Computed values

formula, system, method, remark, "E_rel of the parent bulk at equal strain (ref. unstrained bulk m-phase, P21/c) [meV per cation]"
isolated slab with 8 metal-atom layers built from bulk ferroelectric Pca21 HfO2 in the (101) orientation, "polar axis c, at +1.5% biaxial strain, bare", LDA on r2SCAN+rVV10 geometries, not checked against measurements, 83.8
isolated slab with 5 metal-atom layers built from bulk ferroelectric Pca21 Hf0.5Zr0.5O2 in the (111) orientation, "polar axis c, Hf and Zr in alternate planes, at -3% biaxial strain, bare, faces named by its polarization as cut", r2SCAN+rVV10, not checked against measurements, 121.1